Simulation summary

We ran DFT-PBEsol on Al2NbTi in Pmmm, no. 47 (on the lattice of TiWAl2) and found that its minimum optical phonon frequency ω_min at the Γ point (imaginary modes negative) is 110.5 1/cm. When Bi2Sn2Ni3 in Cm, no. 8 is calculated with DFT-r2SCAN, the DOS within ~0.2 eV of EF is 0.431 states/eV per atom.